Calculated properties

1. Cs2HgPdCl6 (I4/mmm): DFT (PBE) heat of formation -1.22 eV/atom
2. Ba$_2$ZrB$_4$O$_{10}$ (C2): DFT (r2SCAN) heat of formation -3.04 eV/atom
3. IrAlSi (C2/m): DFT (r2SCAN) heat of formation -0.70 eV/atom
4. Hf$_4$NiCu (I422): DFT (r2SCAN) heat of formation -0.20 eV/atom